Crystal, Case, Theory, Remark, Result
OH-terminated bixbyite In₂O₃(111) with a bridging OH density of 3.4 nm⁻², -, r2SCAN ΔSCF on r2SCAN+rVV10 geometries, "its calibration, in a metal, may not carry over", BE(In 3d5/2) relative to E_vac for interior atoms ~4 Å beneath the surface (single-line experimental calibration) 448.24 eV
bare a-InGaZnO₄, "surface In atom (bonded to 3 O, and to N of the adsorbate; 0.7 Å below the adsorbate-free surface's top heavy atom) beside intact adsorbed SiH3(NiPr2), adsorbate coverage of 0.86 per nm²", HSE06 ΔSCF on r2SCAN+rVV10 geometries, "its lab check passed, but had no case like this; one small patch, and a learned potential made the glass; partly dissociated, with a bond stretched by over 18%; its calibration, in a metal, may not carry over; at best metastable, as a reacted form is lower; a bond of the surface opens", "In 3d5/2 BE (vs. E_vac of the adsorbate-free surface, one-point calibration to experiment) 451.12 eV"